Task: estimate the rev-vdW-DF2 result for Ni in place of one Si atom 1.9 Å below the Co/Si-terminated CoSi2(110) surface (Ni relaxes off the site).
Answer: h_Ni above the clean-surface top atomic plane 0.03 angstrom, Δr(Ni) relative to the lattice site 2.39 angstrom, distance between Ni and the closest Si atom 2.32 angstrom, distance between Ni and the closest Co atom 2.48 angstrom, Bader effective charge of Ni -0.27 e and largest shift in a host atom's position 1.09 angstrom